First-principles data

CCHCH₂CHCCH₂CH₂CHO* dissociation to CCHCH₂CCCH₂CH₂CHO* + H* at the (0001) surface of ruthenium by rev-vdW-DF2 (remark: not checked against measurements) -> reaction energy at infinite separation of the adsorbed species -0.76 eV
splitting of surface-bound Mo(N(CH₃)₂)4 into the adsorbates Mo(CH₃NCH₂)(N(CH₃)₂)3 and H on the (110) face of molybdenum carrying 9.1 preadsorbed carbon atoms per nm², 1.75 nm² surface supercell by RPBE//rev-vdW-DF2 (remark: this method puts whole depositions too far uphill; the surface itself rearranges; the layer rearranges into a lower form than its reference; it may split as it lands; the layer has a lower arrangement that the search missed; may include a further rebuilding of the surface) -> reaction energy at infinite separation of the adsorbed species -1.20 eV